[LDA (VWN)] Pt3Ni (Pm-3m), using the NiCd3 cell parameters (remark: doubtful): average electron speed at the Fermi level = 2.385 10⁵ m/s
[PET-OMat-S (machine-learned potential)] Pt3CaB (P4mm): mean atomic volume = 16.1 Å³ per atom
[DFT-LDA] Ga4In3P6As (Cm) (remark: doubtful: it includes the strain energy of another functional's geometry): E_f = -0.29 eV/atom
[GGA-PBEsol] Al3AgFe2 (P4/mmm): E_f = -0.29 eV/atom
[GGA-PBEsol] CrInBF6 (P1), two-up, one-down spin sequence: average nearest-neighbour interatomic distance = 1.665 angstrom
[HLE17] Cr2Nb2TaN5 (Imm2): calculated E_g = 0.00 eV
[GGA-PBEsol] Mg2Cd3S3Se2 (Imm2): E_f = -0.89 eV/atom
[r²SCAN] Sr2AgAuBi2 (P-4m2), +2% uniaxial strain along [100]: c-axis lattice parameter = 7.124 angstrom, mass per unit volume = 8.105 g/cm³, average nearest-neighbour interatomic distance = 3.063 angstrom, shortest Sr–X distance (X in the first shell) = 3.074 angstrom, maximum distance from Sr to its first-shell neighbors = 3.132 angstrom, mean ε_trans = -0.628 %
[rev-vdW-DF2] GaAlS3 (Cmc21): E_f = -1.01 eV/atom
[GGA-PBEsol] Ga2Pu (P6/mmm) (remark: without LO-TO splitting): ω_max(Γ) = 216 cm-1
[HSE] Pd2GdP2 (I4/mmm): calculated E_g = 0.00 eV
[rVV10] BNH2 (P43212), at 0.5 GPa: calculated E_g = 4.66 eV
[HISS] InGaCrAlO6 (R3), spins parallel: maximum local spin moment = 2.442 μ_B
[GGA-PBEsol] AlWZr2 (P4/mmm), using the Ti2WAl cell parameters: DOS within ~0.2 eV of E_F = 0.562 states/eV per atom, average electron speed at the Fermi level = 4.596 10⁵ m/s, modulus of rigidity (Hill average) = 85.91 GPa, VRH-averaged elastic modulus E = 231.0 GPa, elastic stiffness c11 = 340.4 GPa, elastic stiffness c12 = 226.1 GPa
[rVV10] Hf2NbSnS8 (P2/m), +2% uniaxial strain along [001], other dimensions held: DOS within ~0.4 eV of E_F = 0.275 states/eV per atom, strain energy = 2.879 meV/atom, uniaxial stress (tension positive) = 2.077 GPa
[HSE] Al6CuRu2 (C2/c) (remark: doubtful: it includes the strain energy of another functional's geometry): total-energy difference E − E(ordered Immm) = 3.857 meV/atom
[r2SCAN+D3(BJ)] CrCl6 (P-31m), using the MoCl6 cell parameters: maximum local spin moment = 2.231 μ_B
[HSE] Ga4AlNP4 (R3m), -4.5% (0001) biaxial strain, out-of-plane dimension fixed: calculated E_g = 0.79 eV
[HSE] CdLi2SiSe4 (Pmn21): calculated E_g = 3.01 eV
[r²SCAN] Al2ZnNi5 (Cmmm): DOS within ~0.2 eV of E_F = 0.295 states/eV per atom
[HSE] PdRbCsSi2 (P3m1): average electron effective mass = 0.38 mₑ
[r²SCAN] Ru2MoAl3 (P4/mmm), using the Ti3MoRu2 cell parameters: elastic stiffness c33 = 235.2 GPa, elastic stiffness c44 = 98.43 GPa, VRH Poisson's ratio = 0.272, v_L (polycrystal) = 6.026 km/s, isotropic aggregate V_S = 3.371 km/s, Debye temperature from elastic wave velocities = 454.1 K
[GGA-PBEsol] VMgBr6 (R-3), under biaxial strain of +1.5% in the (0001) plane: mean atomic volume = 25.8 Å³ per atom
[HSE] Sn6SiO8 (F-43m): a = 10.37 angstrom, mass per unit volume = 5.165 g/cm³, average nearest-neighbour interatomic distance = 1.937 angstrom
[r2SCAN+D3(BJ)] C9H8BrNO2 (P-1) (remark: doubtful): average electron effective mass = 3.63 mₑ
[HSE] Tl4HgP4Te (R3m): mean atomic volume = 28.8 Å³ per atom
[GGA-PBEsol] ZnCo3Mn5V3 (P3m1): mean atomic volume = 11.3 Å³ per atom
[GAM] AlRh2Fe (P4/mmm), ferromagnetic alignment: mean atomic volume = 13.7 Å³ per atom
[HSE] Sr2Ba2Se3Te (I4/mmm): calculated E_g = 2.67 eV
[GGA-PBEsol] Co5MoHf6 (Immm): magnetic moment = 0.14 μ_B/atom
[SCAN+rVV10] CaCu6As2 (P4/mmm): DOS within ~0.2 eV of E_F = 0.307 states/eV per atom
[WC] SnAlMn (P4/nmm), moments alternating up-down-up-down: maximum local spin moment = 2.334 μ_B, E − E(FM start) = 149.4 meV per Mn atom